Simulation summary

According to r2SCAN, SrRuN3 (P2/m) (at 300 K) has a median mean free path of heat-carrying phonons of 17 nm, a median speed of heat-carrying phonons of 2.6 km s⁻¹ and a median heat-carrier lifetime of 5.9 ps. According to r2SCAN, KNaNdTaO5 (P4/nmm) (at 300 K) has a median mean free path of heat-carrying phonons of 26 nm, a median speed of heat-carrying phonons of 2.3 km s⁻¹ and a median heat-carrier lifetime of 10 ps. According to r2SCAN, Sr₃ZnON₂ (#123) (600 K) has a median mean free path of heat-carrying phonons of 10 nm, a median speed of heat-carrying phonons of 2.6 km s⁻¹ and a median heat-carrier lifetime of 3.9 ps. At the r2SCAN level, CaP (calcium monophosphide) (#189) (300 K) shows a median mean free path of heat-carrying phonons of 27 nm, a median speed of heat-carrying phonons of 3.5 km s⁻¹ and a median heat-carrier lifetime of 7.9 ps. At the r2SCAN level, ZnGeAs₂ (zinc germanium arsenide) (#115) (300 K) shows a median mean free path of heat-carrying phonons of 200 nm, a median speed of heat-carrying phonons of 2.6 km s⁻¹ and a median heat-carrier lifetime of 75 ps. According to r2SCAN+rVV10, Cs₂P₂Se₆ (#71) (300 K) has a median mean free path of heat-carrying phonons of 8.0 nm, a median speed of heat-carrying phonons of 1.5 km s⁻¹ and a median heat-carrier lifetime of 4.9 ps. According to r2SCAN+U, BaMnB₂O₅ (#14) (600 K) has a median mean free path of heat-carrying phonons of 13 nm, a median speed of heat-carrying phonons of 2.6 km s⁻¹ and a median heat-carrier lifetime of 4.3 ps. According to r2SCAN+U, VP₂O₇ (#15) (600 K) has a median mean free path of heat-carrying phonons of 13 nm, a median speed of heat-carrying phonons of 3.2 km s⁻¹ and a median heat-carrier lifetime of 4.1 ps.